Computed values

Within DFT-r2SCAN, a neutral gallium vacancy in CuGa$_{4}$AlO$_{8}$ (F-43m, cubic) (28-site supercell) (remark: doubtful: a missing or small moment may come from starting with too little spin, or none) is found to have a near-Fermi-level density of states (DOS, window half-width ≈ 0.4 eV) of 0.413 states/eV per atom. Within DFT (LDA), zinc replacing indium in In$_{2}$AlTe$_{4}$ (I-42m, tetragonal) (1 of 8 replaced) is found to have a near-Fermi-level density of states (DOS, window half-width ≈ 0.4 eV) of 0.345 states/eV per atom. CaPt$_{4}$Ag (F-43m, cubic) was studied in DFT-PBEsol (remark: doubtful), where its near-Fermi-level density of states (DOS, window half-width ≈ 0.4 eV) equals 0.526 states/eV per atom. Iron replacing cobalt in MnCoNi$_{2}$ (P4/mmm, tetragonal) (12.5% Fe-doped) was studied in vdW-DF2, where its near-Fermi-level density of states (DOS, window half-width ≈ 0.4 eV) equals 1.298 states/eV per atom, its spin polarization near the Fermi level equals 21.42 %, its total magnetic moment per cell equals 35.45 μB and its largest atomic spin magnetic moment equals 2.566 μB. Within HISS, neutral arsenic on the titanium site in a sheet of Ti$_{2}$SiAsTe$_{2}$ (24-site supercell) is found to have a near-Fermi-level density of states (DOS, window half-width ≈ 0.4 eV) of 0.257 states/eV per atom. Within DFT-r2SCAN, neutral gold on the ytterbium site (4-fold site) in Yb$_{5}$Au$_{3}$ (I4/mcm, tetragonal) (32-site supercell) (remark: doubtful) is found to have a near-Fermi-level density of states (DOS, window half-width ≈ 0.4 eV) of 6.238 states/eV per atom. Within DFT-PBEsol, EuFe5 (P6/mmm) is found to have a near-Fermi-level density of states (DOS, window half-width ≈ 0.4 eV) of 2.351 states/eV per atom, a spin polarization near the Fermi level of 47.55 % and a largest atomic spin magnetic moment of 6.212 μB. NbVC (Pnma, orthorhombic) was studied in DFT-PBEsol, where its near-Fermi-level density of states (DOS, window half-width ≈ 0.4 eV) equals 0.601 states/eV per atom. Within rev-vdW-DF2, palladium replacing platinum in NbMo$_{5}$Pt$_{2}$ (P-4m2, tetragonal) (1 of 8 replaced) is found to have a near-Fermi-level density of states (DOS, window half-width ≈ 0.4 eV) of 1.058 states/eV per atom. Within DFT-r2SCAN, RuCu$_{4}$Al$_{10}$ (I4/mmm, tetragonal) is found to have a near-Fermi-level density of states (DOS, window half-width ≈ 0.4 eV) of 0.353 states/eV per atom. Phosphorus replacing boron in Ba$_{2}$Pd$_{6}$BAs (R-3m, rhombohedral) (1 of 4 replaced) was studied in DFT-r2SCAN, where its near-Fermi-level density of states (DOS, window half-width ≈ 0.4 eV) equals 0.485 states/eV per atom. Zr$_{3}$W$_{3}$Al$_{2}$C$_{4}$ (P3m1, trigonal) was studied in HSE03, where its near-Fermi-level density of states (DOS, window half-width ≈ 0.4 eV) equals 0.359 states/eV per atom. Within BEEF-vdW, tantalum replacing iridium in CrIr$_{3}$ (Pm-3m, cubic) (1 of 24 replaced) is found to have a near-Fermi-level density of states (DOS, window half-width ≈ 0.4 eV) of 0.824 states/eV per atom, a spin polarization near the Fermi level of 32.57 %, a total magnetic moment per cell of 10.91 μB and a largest atomic spin magnetic moment of 1.854 μB. Within SOGGA, zirconium replacing niobium (next to 2 Al, 6 Mo and 6 Nb) in Nb$_{6}$Mo$_{5}$Al (C2/m, monoclinic) (1 of 12 replaced) is found to have a near-Fermi-level density of states (DOS, window half-width ≈ 0.4 eV) of 0.667 states/eV per atom. Zn substituting for Ni (site 3 of 4) in CaY3Ni8 (Cm) (1 in 24) was studied in SCAN+rVV10, where its near-Fermi-level density of states (DOS, window half-width ≈ 0.4 eV) equals 0.698 states/eV per atom. Phosphorus replacing nitrogen (next to 3 Hf and 3 Sc) in Sc$_{4}$Hf$_{3}$TaN$_{8}$ (R-3m, rhombohedral) (1 of 16 replaced) was studied in DFT-PBEsol, where its near-Fermi-level density of states (DOS, window half-width ≈ 0.4 eV) equals 0.258 states/eV per atom. Pd7CuAu (Cm) was studied in DFT-r2SCAN, where its near-Fermi-level density of states (DOS, window half-width ≈ 0.4 eV) equals 1.301 states/eV per atom, its VRH shear modulus G equals 46.28 GPa, its isotropic Young's modulus in the Voigt–Reuss–Hill (VRH) scheme equals 127.8 GPa, its ΔH$_{mix}$ relative to Pd$_{7}$Cu$_{2}$ (C2/m) and Pd$_{7}$Au$_{2}$ (C2/m) equals -1.099 meV per atom, its Hill-averaged Poisson ratio equals 0.381 and its isotropic aggregate V$_{P}$ equals 4.387 km/s. Within BLYP, neutral manganese on the copper site in BaCuMnSe$_{3}$ (Cmcm, orthorhombic) (36-site supercell) is found to have a near-Fermi-level density of states (DOS, window half-width ≈ 0.4 eV) of 0.366 states/eV per atom, a spin polarization near the Fermi level of 88.36 %, a total magnetic moment per cell of 30 μB and a largest atomic spin magnetic moment of 3.924 μB. A neutral Hf vacancy (site 4 of 4) in Hf8CN7 (P2/m) (32-atom cell) was studied in DFT-r2SCAN, where its near-Fermi-level density of states (DOS, window half-width ≈ 0.4 eV) equals 0.233 states/eV per atom. Within r2SCAN+D3(BJ), ZrSnS$_{2}$Te$_{2}$ (C2/m, monoclinic) is found to have a near-Fermi-level density of states (DOS, window half-width ≈ 0.4 eV) of 0.213 states/eV per atom. Within DFT-PBEsol, a neutral H interstitial in Pt5GaAs (P4/mmm) (28-atom cell) is found to have a near-Fermi-level density of states (DOS, window half-width ≈ 0.4 eV) of 0.305 states/eV per atom. Within r2SCAN+D3(BJ)-ATM, a neutral Mg-on-Y antisite in MgY2Cu2 (P4/mbm) (30-atom cell) is found to have a near-Fermi-level density of states (DOS, window half-width ≈ 0.4 eV) of 0.781 states/eV per atom. Mo substituting for La in T′-La2CuO4 (I4/mmm) (1 in 10) was studied in DFT-r2SCAN, where its near-Fermi-level density of states (DOS, window half-width ≈ 0.4 eV) equals 0.128 states/eV per atom, its spin polarization near the Fermi level equals 9.76 % and its total magnetic moment per cell equals 1.345 μB. Vanadium replacing tantalum in TaPd$_{5}$Al (P4/mmm, tetragonal) (1 of 4 replaced) was studied in DFT-r2SCAN, where its near-Fermi-level density of states (DOS, window half-width ≈ 0.4 eV) equals 0.179 states/eV per atom, its spin polarization near the Fermi level equals 27.38 %, its total magnetic moment per cell equals 1.933 μB and its largest atomic spin magnetic moment equals 1.895 μB. Within DFT-r2SCAN, SrNiSi (P4/nmm) is found to have a near-Fermi-level density of states (DOS, window half-width ≈ 0.4 eV) of 0.626 states/eV per atom. Within DFT-HSE06, neutral aluminum on the platinum site (4-fold site) in La$_{2}$Pt$_{3}$Al$_{4}$Sn (P-4m2, tetragonal) (30-site supercell) is found to have a near-Fermi-level density of states (DOS, window half-width ≈ 0.4 eV) of 0.435 states/eV per atom. Within DFT-PBEsol, La$_{2}$CuSi (R3m, rhombohedral) is found to have a near-Fermi-level density of states (DOS, window half-width ≈ 0.4 eV) of 0.652 states/eV per atom. Ga$_{4}$SiGeO$_{2}$ (C2, monoclinic) was studied in DFT-r2SCAN, where its near-Fermi-level density of states (DOS, window half-width ≈ 0.4 eV) equals 0.095 states/eV per atom and its ΔH$_{mix}$ relative to Ga$_{2}$SiO (I-42d) and Ga$_{2}$GeO (I-42d) equals 0.433 meV per atom. Within DFT-r2SCAN, neutral indium on the aluminum site (site 1 of 4) in In$_{2}$Al$_{4}$N$_{3}$P$_{3}$ (P1, triclinic) (24-site supercell) is found to have a near-Fermi-level density of states (DOS, window half-width ≈ 0.4 eV) of 0.089 states/eV per atom. Within DFT-r2SCAN, Au substituting for Cu in Ca3Pt3Cu (Cmcm) (1 in 6) is found to have a near-Fermi-level density of states (DOS, window half-width ≈ 0.4 eV) of 0.383 states/eV per atom. Yttrium replacing niobium in A15 Nb$_{3}$Au (1 of 24 replaced) was studied in DFT-PBEsol, where its near-Fermi-level density of states (DOS, window half-width ≈ 0.4 eV) equals 1.100 states/eV per atom. Carbon replacing oxygen in Nb$_{6}$O (C2/m, monoclinic) (1 of 4 replaced) was studied in DFT-r2SCAN, where its near-Fermi-level density of states (DOS, window half-width ≈ 0.4 eV) equals 0.707 states/eV per atom.